crystal	system	functional	remark	initial-state In 1s binding-energy shift (relative to its element's mean in the defect-free film) [eV]	initial-state In 1s binding-energy shift (relative to the same atom without the defect) [eV]
amorphous phase of In-Ga-Zn-O with 3:1:1 cation stoichiometry	In atom (bonded to 6 O; 2.91 Å from the defect) (the higher in shift of 2 such) at interstitial H (charge +1; as a hydroxyl; nearest metals Ga at 2.4 Å, In at 2.6 Å, Ga at 2.6 Å, In at 2.9 Å and In at 2.9 Å)	DFT-r2SCAN	not checked against measurements; a learned potential made the glass; without the cell's charged background, about 0.2 eV higher per unit of positive charge; with the core hole its sign may differ	0.02	0.06
amorphous InGaO_x (In/Ga = 2/1)	In atom (bonded to 5 O; to 6 O without the defect; 3.35 Å from the defect) at interstitial H (charge +1; as a hydroxyl; nearest metals In at 2.6 Å, In at 2.6 Å, In at 2.8 Å, Ga at 2.8 Å and Ga at 3.0 Å)	DFT-r2SCAN	not checked against measurements; a learned potential made the glass; without the cell's charged background, about 0.2 eV higher per unit of positive charge; with the core hole its sign may differ	0.13	0.35
amorphous InGaO_x (In/Ga = 1/1)	In atom (bonded to 5 O and 1 H; to 5 O without the defect; 1.99 Å from the defect) at an O vacancy holding one H (charge -1; as H on metal; the missing O was bonded to 1 In and 2 Ga; nearest metals Ga at 1.6 Å, Ga at 1.6 Å, In at 2.3 Å, In at 3.4 Å and Ga at 3.6 Å)	DFT-r2SCAN	not checked against measurements; a learned potential made the glass; metals trap two of the electrons, and in HSE06 such forms are almost never as stable as charge +1; without the cell's charged background, about 0.2 eV higher per unit of positive charge; with the core hole its sign may differ	0.21	-0.23
amorphous InZnO_x (In/Zn = 5/1)	In atom (bonded to 5 O; 3.86 Å from the defect) at an O vacancy holding two H (charge +2; as one H on metal and a hydroxyl; the missing O was bonded to 2 In and 1 Zn; nearest metals Zn at 1.8 Å, In at 2.2 Å, In at 2.5 Å, In at 3.4 Å and In at 3.4 Å)	DFT-r2SCAN	not checked against measurements; a learned potential made the glass; without the cell's charged background, about 0.2 eV higher per unit of positive charge; with the core hole its sign may differ	0.41	0.10